Simulation summary

* cyclo-CCCHCH(O)CHCH adsorbed on Ru(10$\bar{1}$5): rev-vdW-DF2 nearest surface Ru distance from adsorbate O 2.06 Å, nearest surface Ru distance from adsorbate C 2.05 Å, intramolecular O–C bond length of the adsorbed species 1.46 Å, maximum C-C bond length within the adsorbate 1.52 Å
* O$_{2}$ on clean RuAl(110), coverage 1.00 per nm², intact: rev-vdW-DF2 (remark: at best metastable, as a reacted form is lower in r2SCAN+rVV10) minimum O-Ru distance between adsorbate O and surface Ru 1.95 Å
* acetone adsorbed on bare RuO2(110), coverage 0.85 per nm², intact: r2SCAN+rVV10 (remark: the slab's magnetism is unchecked; the slab's magnetism is probably much exaggerated) minimum O-Ru distance between adsorbate O and surface Ru 2.11 Å, maximum change in C–O bond length upon adsorption 0.021 Å, largest change in C-C bond length on adsorption -0.020 Å, maximum change in C–H bond length upon adsorption 0.014 Å